HSE06 ΔSCF on r²SCAN+rVV10 geometries gives a surface Ge atom (bonded to 3 Ge, and to Al of the adsorbate; 0.3 Å below the adsorbate-free surface's top heavy atom) beside reacted AlEt3 (split into C4H10Al (on Ge) and C2H5 (on Ge)) on clean Ge(100)-p(2×2) surface with asymmetric dimers (areal coverage of 0.78 per square nanometer) (remark: its lab check passed, but had no case like this; a 3p hole stands in for the 3d one; other products may be lower) a Ge 3d5/2 core ionization energy (relative to the vacuum level of the surface with no adsorbate, calibrated using one experimental peak) of 33.64 eV and a ΔBE(Ge 3d5/2) vs. the substrate peak of -0.18 eV.

r²SCAN ΔSCF on r²SCAN+rVV10 geometries predicts that a Ge atom (bonded to 4 H) of intact adsorbed GeH4 on pristine monoclinic HfO2(001) (areal coverage of 0.95 per square nanometer) (remark: its lab check passed, but had no case like this; the surface is metastable, as it has a lower form; a 3p hole stands in for the 3d one; at best metastable, as a reacted form is lower) has a Ge 3d5/2 core ionization energy (relative to the vacuum level of the surface with no adsorbate, calibrated using one experimental peak) of 36.69 eV.